Simulation summary

Q: What does PBEsol give for CdPbSSe [P3m1]?
A: The one-third of the trace of the high-frequency dielectric tensor is 7.883 and the static refractive index n(0) averaged over directions is 2.808.

Q: What does r2SCAN give for Mg2PbO4 [Fd-3m, no. 227]?
A: The conduction-band effective mass is 0.18 mₑ.

Task: estimate the MS-PBEl result for CaRhN [P4/mmm].
Answer: volume 16.6 Å³ per atom

Task: estimate the HISS+SOC result for TaWS3Se [P3m1, no. 156].
Answer: mean density of states in a window of roughly ±0.2 eV centred on E_F 0.229 states/eV per atom

Task: estimate the PBEsol result for BaCaAlAu2 [I-4m2, no. 119].
Answer: second-order elastic constant C33 74.15 GPa, second-order elastic constant C44 14.71 GPa, polarization-averaged intraband plasma energy 3.652 eV, ab-plane unscreened plasma frequency 3.937 eV, Drude plasma frequency for light polarized along c 3.003 eV and direction-averaged resistivity scaling figure of merit (ρ_0λ) 17.74 10⁻¹⁶ Ω m²

Q: What does PBEsol give for MgCdHgTe3 [Cm, no. 8]?
A: The aggregate shear-wave velocity V_S is 1.492 km/s and the θ_D from the mean sound velocity is 154.2 K.

Task: estimate the PBEsol result for Sn2OFBr [Cmme, no. 67] ([010], [001] shear strain component = +5.4%).
Answer: static dielectric constant κ 47.5

Task: estimate the HSE12s+SOC result for Ti3SnO8 [P-43m] (remark: without LO-TO splitting).
Answer: highest Γ-point phonon frequency 830 cm⁻¹

Task: estimate the v2-sregTM result for LiPr2O3H [Immm, no. 71].
Answer: magnetic moment 0.57 μ_B/atom

Task: estimate the PBEsol result for In3AlN3As [Cm, no. 8].
Answer: lowest optical-branch frequency at the BZ center (negative for an imaginary mode) 44.61 cm⁻¹

Task: estimate the PBEsol result for ZnSnAs2 [R3m].
Answer: ΔH_f -0.12 eV/atom
As measured, ZnSnAs2 (I-42d) has a formation enthalpy of -58.6 kJ/mol, or -0.152 eV/atom.

Q: What does r2SCAN give for Al5P3Sb2 [I-4m2]?
A: The volume is 23.8 Å³ per atom.

Q: What does PET-OMAD-S (machine-learned potential) give for Li6YLuAs4 [C2/m, no. 12]?
A: The ΔH_f is -0.96 eV/atom.

Q: What does HSE06+D3(BJ) give for CdBiSbF8 [Cm, no. 8] (at the lattice parameters of MgBiSbF8)?
A: The lowest optical-branch frequency at the BZ center (negative for an imaginary mode) is 48.82 cm⁻¹.

Q: What does MS1 give for AuRhTe2 [R-3m]?
A: The mean density of states in a window of roughly ±0.2 eV centred on E_F is 0.130 states/eV per atom.

Task: estimate the PBEsol result for RbKNaTaSe4 [I-4, no. 82] (remark: doubtful: the cell and its end members may not have kept one structure).
Answer: ΔH_mix relative to RbNa2TaSe4 (I-42m) and RbK2TaSe4 (I-42m) -2.916 meV per atom